First-principles data

formula, system, method, remark, result
gaseous CoF(NH2), name: amidofluorocobalt, binary-encounter-Bethe (BEB) theory on Hartree-Fock orbitals with an ωB97M-V threshold, not checked against measurements, total electron-impact ionization cross section at 10 eV 0.0129 Å²
Sn/Pd(100) (single adatom), -, transition-state theory on RPBE with PBEsol's prefactor, "the same calculation in r2SCAN+rVV10 missed its lab check on barriers; the program warned about an electronic state; the slab's magnetism may be an artefact; the prefactor is assumed, and may be tenfold off", rate per path of exchange with a surface atom (25 °C) 2.7 s⁻¹; rate per path of exchange with a surface atom (100 °C) 730 s⁻¹; rate per path of exchange with a surface atom (250 °C) 420000 s⁻¹; rate per path of exchange with a surface atom (400 °C) 1.4e+07 s⁻¹
"layered hexagonal (held flat) AlN with Mg on 25% of the cation sites and Zr on 25% of the cation sites, with the dopants filling whole columns along c", "stress-free, Al24Mg12Zr12N48 cell", LDA, not checked against measurements, energy relative to the wurtzite phase 35.7 meV per formula unit
β-Si3N4(0001) surface with 6.0 NH2/nm² and 6.0 NH/nm², "reaction N-SiHCl2* + NH2 → N-SiCl2* + NH3 (hydrogen abstraction by a radical; following N-H* + SiHCl3 → N-SiHCl2* + HCl; the grafted Si is bonded to one NH of the surface), 1.50 nm² cell", HSE06-D3(BJ)//r2SCAN+rVV10 with a CCSD(T) cluster correction, not checked against measurements, "activation barrier (from the adsorbed state) 0.27 eV; transition-state energy (relative to the separated reactants) 0.06 eV; reverse barrier (from the adsorbed products) 1.04 eV; overall barrier (largest rise from any state to a later one, desorption included) 0.27 eV"
GaN, "P(N)-V(Ga) complex, charge -3, Cs symmetry", HSE06 at r2SCAN's lattice, -, mean distance from P to 3 Ga neighbours (for the defect's P) 2.242 Å
cation-deficient wurtzite AlN with 2.08% of cation sites vacant to compensate Zr on 6.25% of cation sites, "(0001) film at +1% biaxial strain, one quasi-random Al44Zr3N48 cell, lowest unconstrained path found for polarization reversal in 48 formula units", LDA, not checked against measurements, switching barrier 74.7 meV per formula unit
reaction of adsorbed MoO2F2 with adsorbed Si to give adsorbed MoO2F and adsorbed SiF on Mo(110) pre-covered with 10.7 Si atoms per nm², 1.12 nm² cell, harmonic transition-state theory on r2SCAN+rVV10//rev-vdW-DF2, "the same calculation in rev-vdW-DF2 missed its lab check on clean surfaces' barriers; the surface itself rearranges; an adsorbed state may be short-lived; may be too fast, as any rise to the separated fragments isn't counted", "log10 of the forward rate constant in s⁻¹ (200 °C, per site at unit coverages) 7.8; log10 of the forward rate constant in s⁻¹ (300 °C, per site at unit coverages) 8.6; log10 of the forward rate constant in s⁻¹ (400 °C, per site at unit coverages) 9.2"
the reaction TiCpCl3* → Ti(cyclo[CCHCHCHCH])Cl3* + H* on Al-terminated Al3Ti(110) precovered with 5.0 C2H5 per nm², 1.4 nm² cell, optB88-vdW//rev-vdW-DF2, "the same calculation in rev-vdW-DF2 missed its lab check on clean surfaces' barriers; the layer rearranges into a higher form than its reference, and a lower one may exist", activation barrier from the adsorbed reactant 2.44 eV; energy of the transition state relative to the gas-phase reactant 1.78 eV
gas-phase abstraction Ru(MeCp)2 + O → Ru(cyclo[C(CH2)CHCHCHCH])(MeCp) + OH, -, ωB97X-D3(BJ), -, reaction entropy at 298 K and 1 bar 31.0 J/(mol K); zero-point contribution to the reaction enthalpy -14.4 kJ/mol
dimerized Ge(100)-(2×1) slab with one Ge–OH and one Ge–H bond per dimer (all Ge–OH on the same side of the row), "band of the torsion of OH bonded to Ge (2 modes per cell), 1.3 nm² cell", rev-vdW-DF2, not checked against measurements, "infrared intensity (per cell, field normal to the surface) 14 km/mol"
amorphous In-Zn mixed oxide with a molar In-to-Zn ratio of 1:1, "O atom (bonded to 2 In and 1 Zn; 1.58 Å from the defect) at interstitial H (charge -1; as a hydroxyl; nearest metals In at 2.5 Å, In at 2.5 Å, In at 2.7 Å, Zn at 2.8 Å and In at 2.9 Å)", r²SCAN, "not checked against measurements; a learned potential made the glass; it may ionize in a larger cell; metals trap two of the electrons, and in HSE06 such forms are almost never as stable as charge +1; without the cell's charged background, about 0.2 eV higher per unit of positive charge; with the core hole its sign may differ", initial-state O 1s binding-energy shift (relative to its element's mean in the defect-free film) -0.14 eV; initial-state O 1s binding-energy shift (relative to the same atom without the defect) 0.58 eV
SiCl4 adsorbed on Ni/Si-terminated NiSi(111) precovered with 6.9 CO per nm², 1.16 nm² cell, rev-vdW-DF2, the surface itself rearranges, longest Cl-Si bond length within the adsorbate 2.05 Å
OH/Si(111) at 1 ML coverage (one OH atop each surface Si), "band of the bend of OH bonded to Si (mixed with the motion of the slab's own bonds; Si-O stretch of OH bonded to Si; 8 modes per cell) at the reacting site before the step O-H* + HfCl4 → O-HfCl3* + HCl, 1.2 nm² cell", r2SCAN+rVV10, an idealized termination, harmonic wavenumber (intensity-weighted mean) 938 cm-1; harmonic wavenumber with D in place of H 693 cm-1
the reaction Ir(EtCp)(cod)* → Ir(cyclo[CCH2CH2CHCHCH2CH2CH])(EtCp)* + H* on Ir(211) precovered with 7.7 O per nm², "1.82 nm² cell, cod: 1,5-cyclooctadiene", harmonic transition-state theory on RPBE//rev-vdW-DF2, "the barrier may be too high, as the path starts above the reactants' lowest state; any barrier to entering the layer is left out; may be too fast, as any rise to the separated fragments isn't counted", "log10 of the reaction probability per collision from the gas (300 °C, if the layer doesn't block it) -25.2"
an As vacancy near the interface of pseudomorphic In0.5Ga0.5As on InP(001), "3.7 Å into the In0.5Ga0.5As from interface 1, at a site bonded to 2 Ga + 2 In", TASK, one site in one model; one charge is only metastable; not converged with the cell's size; the same calculation in HSE06 missed its lab check, transition level above valence band of In0.5Ga0.5As (-1/-2) 1.13 eV
amorphous In-Ga-Zn-O (In:Ga:Zn = 1:1:4), "O atom (bonded to 1 Ga and 2 Zn; 3.61 Å from the defect) at interstitial H (charge +1; as a hydroxyl; nearest metals Zn at 2.4 Å, In at 2.5 Å, Zn at 2.5 Å, In at 2.6 Å and Zn at 2.7 Å)", HSE06 on r2SCAN geometries, such values missed their lab check; a learned potential made the glass; includes a lasting rearrangement of the glass, quadrupole coupling C_Q of ¹⁷O 4.18 MHz